Simulation summary

- monoclinic CdLiRbS2 (C2/m): PET-OMAD-S (machine-learned potential) lowest optical-branch frequency at the BZ center (negative for an imaginary mode) 43.74 cm⁻¹
- YScAgZn (F-43m): GGA-PBEsol lowest optical-branch frequency at the BZ center (negative for an imaginary mode) 82.38 cm⁻¹
- hexagonal NiMn5 (P-62m): r²SCAN lowest optical-branch frequency at the BZ center (negative for an imaginary mode) 178.6 cm⁻¹
- tetragonal Bi2AuCa (I4/mmm): PET-OMAD-S (machine-learned potential) lowest optical-branch frequency at the BZ center (negative for an imaginary mode) 27.05 cm⁻¹
- VNi (P4/nmm): GGA-PBEsol lowest optical-branch frequency at the BZ center (negative for an imaginary mode) 200.1 cm⁻¹
- tetragonal MoGeO4 (I41md): GGA-PBEsol lowest optical-branch frequency at the BZ center (negative for an imaginary mode) 152.7 cm⁻¹
- tetragonal SnHg2Rb2I4 (I4/mmm): GGA-PBEsol lowest optical-branch frequency at the BZ center (negative for an imaginary mode) 25.35 cm⁻¹
- tetragonal Co4SrGe6 (I-42m): SevenNet-0 (machine-learned potential) lowest optical-branch frequency at the BZ center (negative for an imaginary mode) 48.33 cm⁻¹
- Y2PtSi (P21/m): GGA-PBEsol lowest optical-branch frequency at the BZ center (negative for an imaginary mode) 66.68 cm⁻¹
- tetragonal Sn6Co4Y (I-42m): PET-OMat-S (machine-learned potential) lowest optical-branch frequency at the BZ center (negative for an imaginary mode) 58.61 cm⁻¹
- SnPt2Se6 (P-31m): rev-vdW-DF2 lowest optical-branch frequency at the BZ center (negative for an imaginary mode) 59.90 cm⁻¹
- KGeVCl6 (P312): GGA-PBEsol lowest optical-branch frequency at the BZ center (negative for an imaginary mode) 34.20 cm⁻¹
- tetragonal Mo2Ti2N3 (I4/mmm): GGA-PBEsol lowest optical-branch frequency at the BZ center (negative for an imaginary mode) 133.0 cm⁻¹
- ScBi2AlO6 (P21/c): GGA-PBEsol lowest optical-branch frequency at the BZ center (negative for an imaginary mode) 60.99 cm⁻¹
- tetragonal InY5Se4 (I4/m): GGA-PBEsol lowest optical-branch frequency at the BZ center (negative for an imaginary mode) 68.50 cm⁻¹
- rhombohedral Co3Nb (R-3m): r²SCAN lowest optical-branch frequency at the BZ center (negative for an imaginary mode) 133.2 cm⁻¹